gas-phase addition Mo((CH3)3CN)2(N(CH3)2)2 + BH3 → MoH(BH2NC(CH3)3)((CH3)3CN)(N(CH3)2)2 | ωB97X-D3(BJ) | Hirshfeld atomic charge on molybdenum in reactant 1 0.76 e | separation between the B and H atoms of the second reactant's reacting bond 1.20 Å | Mayer bond index for the B-H bond that reacts in the second reactant 0.98 | q_Hirshfeld(B) in reactant 2 0.18 e
gas-phase reaction Mo(cyclo[CH2CHCHCHCHCHCH])(CO)2 + Si(OH)(OSiH3)3 → MoH(OSi(OSiH3)3)(cyclo[CH2CHCHCHCHCHCH])(CO)2, second reactant: a molecular model of a lone silanol; surface modeled: silica | ωB97X-D3(BJ) | Hirshfeld atomic charge on molybdenum in reactant 1 0.37 e | separation between the H and O atoms of the second reactant's reacting bond 0.96 Å | Mayer bond index for the H-O bond that reacts in the second reactant 0.93
the gas-phase reaction MoCp2 + SiH3NHSiH3 → MoH(N(SiH3)2)Cp2, second reactant: a molecular model of an imide bridge; surface modeled: silicon nitride | ωB97X-D3(BJ) | Hirshfeld atomic charge on molybdenum in reactant 1 0.36 e | separation between the H and N atoms of the second reactant's reacting bond 1.01 Å | Mayer bond index for the H-N bond that reacts in the second reactant 0.91